DFT results

| Crystal | Space group | Method | Remark | Bulk modulus [GPa] |
|---|---|---|---|---|
| Sr2Au4ZnAl3 | P-4m2 | PET-OMat-S (machine-learned potential) | - | 69 |
| Cd6S5Se | Cm | Stillinger-Weber (force field) | - | 60 |
| PbCdZn2Se4 | I-4 | PBEsol | - | 51 |
| SrNbNO2 | I4cm | r2SCAN | - | 122 |
| Sc2ZrGa2 | P4/mbm | PET-OMAD-S (machine-learned potential) | - | 79 |
| Y5Ir2O12 | C2/m | r2SCAN | doubtful | 164 |
| Rh2ZnSn4 | R-3m | PET-OMat-S (machine-learned potential) | - | 83 |
| Ir3Co4Pt | P4mm | PBEsol | - | 288 |
| Al4InAs2Sb3 | Cm | PET-MAD-S 1.6+D3(BJ) (machine-learned potential) | - | 56 |
| GeSb3 | R-3m | LDA | - | 43 |
| Ti4Ru5Ge | P4/mmm | SevenNet-l3i5 (machine-learned potential) | - | 255 |
| Sc2CoAl4Ge2 | I4/mmm | PBEsol | - | 104 |